gas-phase reaction CoCl2(AsH3) → CoCl2 + AsH3 by PBE0-D3(BJ) → Co-As distance to the leaving ligand in the reactant 2.511 Å, total Wiberg-Mayer bond order to the leaving ligand 0.35, relaxed force constant of the bond that breaks 63 N/m, Bader charge on the leaving ligand in the reactant 0.18 e, electronic dissociation energy to unrelaxed fragments 82 kJ/mol